B1 titanium carbide, (001) in-plane biaxial strain of +0.8% | DFT-PBEsol | bulk resistivity × MFP, basal plane 23.32 10⁻¹⁶ Ω m² | out-of-plane (c-axis) ρλ product 23.99 10⁻¹⁶ Ω m² | strain energy 2.337 meV per atom | average in-plane stress (tensile positive) 4.707 GPa
Al3CuPt [P3m1, no. 156] | DFT (r2SCAN) | bulk resistivity × MFP, basal plane 15.47 10⁻¹⁶ Ω m² | out-of-plane (c-axis) ρλ product 20.42 10⁻¹⁶ Ω m² | Poisson's ratio (Hill) 0.256 | isotropic aggregate V_P 5.779 km s⁻¹ | transverse sound velocity v_t of the polycrystalline aggregate 3.311 km s⁻¹ | Debye temperature from elastic constants 440.1 K
Ba2N [R-3m] | DFT (r2SCAN) | bulk resistivity × MFP, basal plane 26.77 10⁻¹⁶ Ω m² | out-of-plane (c-axis) ρλ product 192.6 10⁻¹⁶ Ω m²
WTaN [P3m1, no. 156] | DFT-PBE | bulk resistivity × MFP, basal plane 7.075 10⁻¹⁶ Ω m² | out-of-plane (c-axis) ρλ product 5.628 10⁻¹⁶ Ω m²